First-principles data

CaHCl (calcium hydride chloride) in P63/mmc / PBEsol (remark: without LO-TO splitting) / highest zone-center phonon frequency: 1091 cm⁻¹
InTeCl (indium telluride chloride) in P63mc / PET-MAD-S 1.6+D3(BJ) (machine-learned potential) (remark: without LO-TO splitting) / highest zone-center phonon frequency: 218 cm⁻¹
Al3PSb2 in I-4m2 / RPBE (remark: without LO-TO splitting) / highest zone-center phonon frequency: 375 cm⁻¹
Pt2Si (diplatinum silicide) in I4/mmm, +1.5% axial strain along [001] at fixed cross-section / PBE (remark: without LO-TO splitting) / highest zone-center phonon frequency: 310 cm⁻¹
AuCuV2Se4 in P-6m2 / PET-OMat-S (machine-learned potential) (remark: without LO-TO splitting) / highest zone-center phonon frequency: 359 cm⁻¹
Ca4Bi2O in I4/mmm / PBEsol (remark: without LO-TO splitting) / highest zone-center phonon frequency: 318 cm⁻¹
YSc2Al2N5 in Imm2 / PET-MAD-S 1.6+D3(BJ) (machine-learned potential) (remark: without LO-TO splitting) / highest zone-center phonon frequency: 757 cm⁻¹
LiMgPdAu in F-43m / optB86b-vdW (remark: without LO-TO splitting) / highest zone-center phonon frequency: 362 cm⁻¹